First-principles data

MoPt2 (space group No. 71), -1% uniaxial strain along [100] by GGA-PBEsol → density of states within about 0.2 eV of the Fermi energy 0.607 states/eV per atom, Fermi-surface average of vF 5.377 10⁵ m/s, energy difference ΔE with respect to the unstrained lattice 1.845 meV/atom, uniaxial tensile stress (negative in compression) -4.136 GPa
ZrS (space group P4/nmm), +1.6% biaxial strain in the (110) plane by rSCAN → density of states within about 0.2 eV of the Fermi energy 0.670 states/eV per atom, energy difference ΔE with respect to the unstrained lattice 7.717 meV/atom, mean in-plane stress (negative in compression) 4.123 GPa
GePdSiV (space group No. 31) by optB86b-vdW → density of states within about 0.2 eV of the Fermi energy 0.792 states/eV per atom
Ga3Mg2Ru (space group No. 166), -3% biaxial strain in the (0001) plane, other dimensions held by GGA-PBEsol → density of states within about 0.2 eV of the Fermi energy 0.359 states/eV per atom, energy difference ΔE with respect to the unstrained lattice 21.70 meV/atom, mean in-plane stress (negative in compression) -7.691 GPa
alpha′-Ag3In by MS-PBEl → density of states within about 0.2 eV of the Fermi energy 0.295 states/eV per atom, Fermi-surface average of vF 12.39 10⁵ m/s
TiHf3B4 (space group Pmm2) by GGA-PBEsol → density of states within about 0.2 eV of the Fermi energy 0.600 states/eV per atom, VRH shear modulus G 164.3 GPa, VRH Young's modulus 387.8 GPa, Poisson's ratio (Voigt–Reuss–Hill average) 0.180, longitudinal sound velocity vl (polycrystalline) 6.266 km s⁻¹, vt (polycrystal) 3.915 km s⁻¹
BaGa3Mg (space group No. 119) by AM05 → density of states within about 0.2 eV of the Fermi energy 0.351 states/eV per atom
BiLa2O2PPd2 (space group No. 99), at 2.5 GPa by HSE12s → density of states within about 0.2 eV of the Fermi energy 0.347 states/eV per atom